Calculated properties

Task: estimate the HSE06 result for IrCuZn4Si2 (P-6m2).
Answer: theoretical band gap 0.0 eV

Q: What does r2SCAN+SOC give for NbRu2Mo3 (Amm2)?
A: The density of states within about 0.2 eV of the Fermi level is 0.766 states/eV per atom.

Q: What does r2SCAN+D3(BJ) give for Pd₂Te₂IBr₃ (Pm) (remark: doubtful: the cell and its end members may not have kept one structure)?
A: The energy of mixing from PdTeI2 and PdTeBr2 in the P21/m structure is 2.113 meV/atom.

Task: estimate the PET-OMat-S (machine-learned potential) result for wurtzite-derived Mg₂SbN₃ (Cmc2₁).
Answer: mean lattice thermal conductivity at 300 K 35.08 W/(m K) and mean lattice thermal conductivity at 300 K with a single isotope of each element 36.35 W/(m K)